First-principles data

ScYAl2O6 [P-3m1]
functional: MACE-MPA-0 (machine-learned potential)
Voigt–Reuss–Hill shear modulus: 85.93 GPa
VRH-averaged elastic modulus E: 221.3 GPa
elastic constant C11: 252.6 GPa
elastic constant C12: 121.0 GPa
elastic constant C13: 138.4 GPa
elastic constant C33: 263.7 GPa

CdZnTe2 [P3m1]
functional: PET-MAD-S 1.6 (machine-learned potential)
Voigt–Reuss–Hill shear modulus: 14.02 GPa
VRH-averaged elastic modulus E: 37.81 GPa
elastic constant C11: 61.23 GPa
elastic constant C12: 31.21 GPa
elastic constant C13: 27.37 GPa
elastic constant C33: 80.50 GPa

Li9Si4 [P63/mmc]
functional: MACE-MPA-0 (machine-learned potential)
Voigt–Reuss–Hill shear modulus: 27.85 GPa
VRH-averaged elastic modulus E: 67.75 GPa
elastic constant C11: 82.08 GPa
elastic constant C12: 29.08 GPa
elastic constant C13: 4.58 GPa
elastic constant C33: 118.3 GPa

ZrGeO4 (zirconium germanate) [P2/c]
functional: CHGNet 0.3.0 (machine-learned potential)
Voigt–Reuss–Hill shear modulus: 52.12 GPa
VRH-averaged elastic modulus E: 140.9 GPa
Poisson's ratio (Voigt–Reuss–Hill average): 0.352
vL (polycrystal): 6.780 km s⁻¹
transverse elastic wave velocity in the polycrystal: 3.241 km s⁻¹
ΘD (elastic): 465.0 K

GeSi5N8 [R-3m]
functional: PET-OMat-S (machine-learned potential)
Voigt–Reuss–Hill shear modulus: 230.6 GPa
VRH-averaged elastic modulus E: 539.5 GPa
elastic constant C11: 619.2 GPa
elastic constant C12: 122.5 GPa
elastic constant C13: 71.89 GPa
elastic constant C33: 679.1 GPa

Mg2PBr [P3m1]
functional: DFT (PBE)
Voigt–Reuss–Hill shear modulus: 18.78 GPa
VRH-averaged elastic modulus E: 49.74 GPa
elastic constant C11: 91.87 GPa
elastic constant C12: 28.46 GPa
elastic constant C13: 22.12 GPa

HfZrSi8C10 [Cm]
functional: PET-OMat-S (machine-learned potential)
Voigt–Reuss–Hill shear modulus: 108.2 GPa
VRH-averaged elastic modulus E: 271.8 GPa

Cd2Sb2Te5 [P-3m1]
functional: PET-OMat-S+D3(BJ) (machine-learned potential)
Voigt–Reuss–Hill shear modulus: 19.90 GPa
VRH-averaged elastic modulus E: 52.09 GPa
elastic constant C11: 80.20 GPa
elastic constant C12: 31.28 GPa
elastic constant C13: 35.34 GPa
elastic constant C33: 51.89 GPa

BaCuNiP2 [I-4m2]
functional: MACE-MPA-0 (machine-learned potential)
Voigt–Reuss–Hill shear modulus: 35.79 GPa
VRH-averaged elastic modulus E: 92.03 GPa
elastic constant C11: 148.5 GPa
elastic constant C12: 22.60 GPa
elastic constant C13: 53.03 GPa
elastic constant C33: 94.24 GPa

ZrTaCl6 [Fm-3m]
functional: SevenNet-0 (machine-learned potential)
Voigt–Reuss–Hill shear modulus: 19.71 GPa
VRH-averaged elastic modulus E: 49.61 GPa
elastic constant C11: 97.11 GPa
elastic constant C12: 2.75 GPa
elastic constant C44: 9.97 GPa
Poisson's ratio (Voigt–Reuss–Hill average): 0.258

Hf2GeO6 [P-3m1]
functional: MACE-MPA-0 (machine-learned potential)
Voigt–Reuss–Hill shear modulus: 94.90 GPa
VRH-averaged elastic modulus E: 250.5 GPa
elastic constant C11: 362.9 GPa
elastic constant C12: 158.5 GPa
elastic constant C13: 192.7 GPa
elastic constant C33: 281.5 GPa

rocksalt indium nitride [Fm-3m]
functional: CHGNet 0.3.0 (machine-learned potential)
Voigt–Reuss–Hill shear modulus: 34.47 GPa
VRH-averaged elastic modulus E: 92.67 GPa
elastic constant C11: 133.3 GPa
elastic constant C12: 81.96 GPa
elastic constant C44: 41.97 GPa
Poisson's ratio (Voigt–Reuss–Hill average): 0.344

MgPbSSe [R3m]
functional: SevenNet-0 (machine-learned potential)
Voigt–Reuss–Hill shear modulus: 25.46 GPa
VRH-averaged elastic modulus E: 66.77 GPa
elastic constant C11: 83.73 GPa
elastic constant C12: 39.93 GPa
elastic constant C13: 44.91 GPa
elastic constant C33: 110.6 GPa

RuCoIrSi6 [P3m1]
functional: PET-OMat-S (machine-learned potential)
Voigt–Reuss–Hill shear modulus: 41.64 GPa
VRH-averaged elastic modulus E: 115.2 GPa
elastic constant C11: 212.4 GPa
elastic constant C12: 116.2 GPa
elastic constant C13: 157.3 GPa
elastic constant C33: 214.7 GPa

CoCuPt [P63/mmc]
functional: MACE-MPA-0 (machine-learned potential)
Voigt–Reuss–Hill shear modulus: 31.73 GPa
VRH-averaged elastic modulus E: 89.84 GPa
elastic constant C11: 248.0 GPa
elastic constant C12: 211.4 GPa
elastic constant C13: 76.02 GPa
elastic constant C33: 375.4 GPa

GaAlSb2 [P3m1]
functional: PET-MAD-S 1.6 (machine-learned potential)
Voigt–Reuss–Hill shear modulus: 29.42 GPa
VRH-averaged elastic modulus E: 73.89 GPa
elastic constant C11: 93.20 GPa
elastic constant C12: 34.50 GPa
elastic constant C13: 22.41 GPa
elastic constant C33: 109.0 GPa

GeBiSbS4 [R3m]
functional: DFT (LDA)
Voigt–Reuss–Hill shear modulus: 32.35 GPa
VRH-averaged elastic modulus E: 79.66 GPa
elastic constant C11: 107.1 GPa
elastic constant C12: 32.61 GPa
elastic constant C13: 29.97 GPa

TaNb2Sb3 [Cm]
functional: DFT (PBE)
remark: doubtful
Voigt–Reuss–Hill shear modulus: 62.65 GPa
VRH-averaged elastic modulus E: 161.9 GPa
Poisson's ratio (Voigt–Reuss–Hill average): 0.292
vL (polycrystal): 4.750 km s⁻¹
transverse elastic wave velocity in the polycrystal: 2.575 km s⁻¹
ΘD (elastic): 307.9 K

Co2ZnAs [Fm-3m]
functional: MACE-MPA-0 (machine-learned potential)
Voigt–Reuss–Hill shear modulus: 31.00 GPa
VRH-averaged elastic modulus E: 87.75 GPa
elastic constant C11: 200.0 GPa
elastic constant C12: 158.5 GPa
elastic constant C44: 40.58 GPa
Poisson's ratio (Voigt–Reuss–Hill average): 0.415

Ta [Im-3m]
functional: MACE-MPA-0 (machine-learned potential)
Voigt–Reuss–Hill shear modulus: 34.27 GPa
VRH-averaged elastic modulus E: 97.33 GPa
elastic constant C11: 240.5 GPa
elastic constant C12: 183.9 GPa
elastic constant C44: 38.95 GPa
Poisson's ratio (Voigt–Reuss–Hill average): 0.420
experiment: shear modulus = 70 GPa, Young's modulus = 186 GPa (wire), C11 = 267 GPa (bcc), C12 = 157 GPa (cubic, single crystal, 298 K, adiabatic), C44 = 82.5 GPa (single crystal, 293 K, adiabatic), Poisson's ratio = 0.36 (bcc)

NaLaTi2O6 [P4/mmm]
functional: MACE-MPA-0 (machine-learned potential)
Voigt–Reuss–Hill shear modulus: 95.51 GPa
VRH-averaged elastic modulus E: 245.3 GPa
elastic constant C11: 330.7 GPa
elastic constant C12: 100.6 GPa
elastic constant C13: 130.3 GPa
elastic constant C33: 319.3 GPa

AuCuSbBi [P3m1]
functional: PET-OMat-S (machine-learned potential)
Voigt–Reuss–Hill shear modulus: 16.45 GPa
VRH-averaged elastic modulus E: 45.96 GPa
elastic constant C11: 94.68 GPa
elastic constant C12: 68.99 GPa
elastic constant C13: 55.50 GPa
elastic constant C33: 117.1 GPa

ZrS2 (zirconium disulfide) [P63mc]
functional: optB88-vdW
Voigt–Reuss–Hill shear modulus: 22.48 GPa
VRH-averaged elastic modulus E: 56.97 GPa
elastic constant C11: 135.6 GPa
elastic constant C12: 30.38 GPa
elastic constant C13: 12.91 GPa

2H-SiGe
functional: GFN1-xTB (tight binding)
Voigt–Reuss–Hill shear modulus: 37.50 GPa
VRH-averaged elastic modulus E: 96.54 GPa
total energy with respect to the Pmna structure: 31.61 meV per atom